DFT results

Formula; Case; Theory; Remark; Result
M-phase (P21/c) HfO2 (-111) film with 3 layers of metal ions and vacuum on both sides; bare; r2SCAN+rVV10; not checked against measurements; "surface energy per unit area (mean of both faces) 1.50 J/m2; relative energy ΔE referenced to monoclinic P21/c bulk 680.7 meV per cation; magnitude of the vacuum potential step across the slab 0.00 eV"
freestanding (010)-oriented Hf0.5Zr0.5O2 thin film 6 cation layers thick, cut from the ferroelectric orthorhombic Pca2_1 phase; polar axis c, Hf and Zr in alternate planes, with 2 H2O taken up on each face per 27 Å² cell; one-shot HSE06 on r2SCAN+rVV10 orbitals and geometries; the same calculation in r2SCAN+rVV10 missed its lab check; "surface energy per unit area (mean of both faces, relative to the crystal and free H2O at 0 K) -0.02 J/m2; E_ads per H2O on the clean slab (negative if exothermic) -1.538 eV"
a free-standing (001) film of 7 cation layers cut from monoclinic (P21/c) ZrO2; bare; PBEsol on r2SCAN+rVV10 geometries; not checked against measurements; "surface energy per unit area (mean of both faces) 1.55 J/m2; relative energy ΔE referenced to monoclinic P21/c bulk 371.0 meV per cation; magnitude of the vacuum potential step across the slab 0.02 eV"